DFT results

WSi2 in I4/mmm, freestanding 1.78 nm thick membrane with (101) surface orientation, made, slab of 18 atomic planes cleaved to leave Si 0.99 Å above the underlying W plane on each face, conduction along [1-1-1] at 300 K; PBEsol on rescaled r²SCAN geometries (remark: not checked against measurements); ballistic electrical conductance per unit width with a rigid -0.2 eV shift of the Fermi level: 8.87 G₀/nm; ballistic electrical conductance per unit width with a rigid -0.1 eV shift of the Fermi level: 8.41 G₀/nm; ballistic electrical conductance per unit width with a rigid +0.1 eV shift of the Fermi level: 6.48 G₀/nm; ballistic electrical conductance per unit width with a rigid +0.2 eV shift of the Fermi level: 4.99 G₀/nm
hydrogen-free silicon oxycarbide glass with 9 atomic percent carbon (simulated as Si42C10O64), one Kr atom, at one cell's lowest site, centred 3.46 Å from the nearest atom of the undisturbed glass, closest contacts Kr to O 3.47 Å and Kr to O 3.49 Å, at rest; r²SCAN+rVV10 (remark: the glass is a bond-switching model); maximum guest harmonic frequency in the frozen-host approximation: 40 cm⁻¹; 2nd highest harmonic frequency of the guest (host atoms fixed): 30 cm⁻¹; 3rd highest harmonic vibrational wavenumber of the guest in the rigid glass: 10 cm⁻¹